Simulation summary

tetragonal InAuZn<sub>2</sub>Te<sub>4</sub> (I-4) | DFT (r2SCAN) | elastic shear modulus 20 GPa | elastic modulus 54 GPa
rhombohedral Si<sub>5</sub>C<sub>6</sub> (R-3c), (02-21)-oriented surface | DFT (r2SCAN) (remark: may be polar) | surface energy σ 2.7 J/m²
AuGa5Te8 (P-42m) | r2SCAN+rVV10 | crystallographic density D<sub>x</sub> 6.09 g/cc | energy relative to the most stable decomposition products 8 meV/atom | cohesive energy 3.10 eV per atom
orthorhombic RuTiYO<sub>6</sub> (Pna2<sub>1</sub>) | r2SCAN, with HSE06's ε∞ | total (electronic + ionic) dielectric constant 39